DFT results

VMoS4 (Amm2) / optB88-vdW / E_form -1.12 eV atom⁻¹
Ga2CuAuO4 (P-6m2, no. 187) / DFT-r2SCAN / E_form -1.42 eV atom⁻¹
Cs4GaI5 (I4) / DFT-r2SCAN / E_form -1.58 eV atom⁻¹
CuSrAs (P6_3/mmc, no. 194) / PBEsol+D3(BJ) / E_form -0.83 eV atom⁻¹
GaPt2Sc (I-4m2, no. 119) / r2SCAN+D3(BJ)-ATM+SOC / E_form -0.99 eV atom⁻¹
MgHg3S3Se (R3m) / PET-OMAD-S (machine-learned potential) / E_form -0.49 eV atom⁻¹
Mo3Nb2Ta (P4/mmm, no. 123) / DFT-PBEsol / E_form -0.15 eV atom⁻¹
NbTa5C6 (P-3m1) / DFT-PBEsol / E_form -0.68 eV atom⁻¹
half-Heusler SnCuMg / DFT-r2SCAN / E_form -0.19 eV atom⁻¹
GaHf4Si (I422, no. 97) / MS2 (remark: doubtful: it includes the strain energy of another functional's geometry) / E_form -0.56 eV atom⁻¹
KICl2 (P6_3/mmc, no. 194) / r2SCAN+D3(BJ)-ATM / E_form -1.35 eV atom⁻¹
AlZn2Nb (P4/mmm, no. 123) / optB86b-vdW / E_form -0.29 eV atom⁻¹
Cu2BeSiTe4 (I-4, no. 82) / DFT-r2SCAN / E_form -0.21 eV atom⁻¹
Al2GaCu (Cmcm, no. 63) / SevenNet-l3i5 (machine-learned potential) / E_form -0.09 eV atom⁻¹
Cs4Cu3AgPo4 (I-42m) / r2SCAN+D3(BJ)-ATM / E_form -0.47 eV atom⁻¹
SnSi7Ge2 (Cm) / WC (remark: doubtful: it includes the strain energy of another functional's geometry) / E_form 0.05 eV atom⁻¹
Sn5C4Ge (I-4, no. 82) / DFT-r2SCAN / E_form 0.69 eV atom⁻¹
NiIrWV (Pmmm, no. 47) / DFT-PBEsol / E_form -0.27 eV atom⁻¹
PdPtMg2 (P4/mmm, no. 123) / optB88-vdW / E_form -0.87 eV atom⁻¹
BeRb2Cs2P2 (R-3m, no. 166) / BEEF-vdW / E_form -0.38 eV atom⁻¹
HgAu2SiS2Se2 (Fmm2, no. 42) / DFT-r2SCAN / E_form -0.21 eV atom⁻¹
SrNi3 (R-3m) / DFT-PBEsol / E_form -0.02 eV atom⁻¹
Zn4PbSSe4 (R3m, no. 160) / DFT-r2SCAN / E_form -0.75 eV atom⁻¹
AlY2Si3 (Imm2, no. 44) / BEEF-vdW / E_form -0.55 eV atom⁻¹